When HfMnRhNi (F-43m) is calculated with DFT (r2SCAN), the density of states within about 0.2 eV of the Fermi level is 0.718 states/eV per atom, the mean Fermi velocity is 4.362 10⁵ m/s, the spin polarisation near the Fermi level is -12.35 % and the largest spin moment on one atom is 4.037 μB.

We ran MACE-MPA-0 (machine-learned potential) on Ca3NdPd4 (P4/mmm) and found that its lowest optical phonon at the zone centre (negative if imaginary) is 39.64 cm⁻¹.

We ran DFT (r2SCAN) on NiAs-type titanium(II) telluride (No. 194) and found that its density of states within about 0.2 eV of the Fermi level is 0.747 states/eV per atom and its mean Fermi velocity is 2.108 10⁵ m/s.

We ran PBEsol+DMFT on Ag2Cr2SnS6 (No. 15) and found that its largest lasting moment of a d shell in the paramagnet is 3.111 μB and its largest instantaneous moment of a d shell is 3.322 μB.